* trigonal CaPtP2O8 [P-3]: DFT-r2SCAN rigidity modulus 37.5 GPa, Young modulus 96.1 GPa, Poisson ratio 0.28, density 5.10 g/cm³, bulk modulus under hydrostatic loading 73.2 GPa, universal anisotropy factor AU 0.29
* orthorhombic W3Ta4Ti [Pmmm]: DFT-r2SCAN rigidity modulus 81.5 GPa, Young modulus 218 GPa, Poisson ratio 0.34, density 16.2 g/cm³, bulk modulus under hydrostatic loading 228 GPa, universal anisotropy factor AU 0.06
* rhombohedral SnBi3Ag3Se8 [R-3m]: r2SCAN+rVV10 rigidity modulus 22.5 GPa, Young modulus 59.6 GPa, Poisson ratio 0.32, density 7.38 g/cm³, bulk modulus under hydrostatic loading 56.2 GPa, universal anisotropy factor AU 0.35
* rhombohedral Sr2NCl (strontium nitride chloride) [R-3m]: DFT-r2SCAN rigidity modulus 32.9 GPa, Young modulus 81.7 GPa, Poisson ratio 0.24, density 4.05 g/cm³, bulk modulus under hydrostatic loading 53.0 GPa, universal anisotropy factor AU 0.20
* Ga3Al2 [P-1]: DFT-r2SCAN rigidity modulus 13.1 GPa, Young modulus 37.0 GPa, Poisson ratio 0.41, density 5.15 g/cm³, bulk modulus under hydrostatic loading 67.8 GPa, universal anisotropy factor AU 0.81
* tetragonal Mg2Ba3 [P4/mmm]: DFT-r2SCAN rigidity modulus 9.1 GPa, Young modulus 22.2 GPa, Poisson ratio 0.22, density 3.24 g/cm³, bulk modulus under hydrostatic loading 13.2 GPa, universal anisotropy factor AU 0.73
* triclinic TlC6OF5 [P-1]: r2SCAN+rVV10 rigidity modulus 6.6 GPa, Young modulus 17.7 GPa, Poisson ratio 0.33, density 3.89 g/cm³, bulk modulus under hydrostatic loading 16.6 GPa, universal anisotropy factor AU 4.0
* tetragonal Au2HfCa [P4/mmm]: DFT-r2SCAN rigidity modulus 34.0 GPa, Young modulus 90.7 GPa, Poisson ratio 0.34, density 11.8 g/cm³, bulk modulus under hydrostatic loading 92.0 GPa, universal anisotropy factor AU 0.65